{"formula": "hydroxylated m-HfO2(-111) (2.3 terminal OH/nm², 2.3 bridging OH/nm²)", "case": "reaction O-H* + HfCp(NMe2)3 → O-Hf(NMe2)3* + CpH (HfCp(NMe2)3 = (cyclopentadienyl)tris(dimethylamido)hafnium), slab cell with a surface area of 1.31 nm²", "xc": "ωB97M-V//r²SCAN+rVV10", "remark": "not checked against measurements", "reaction energy (from the separated reactants to the separated products) [eV]": -1.90}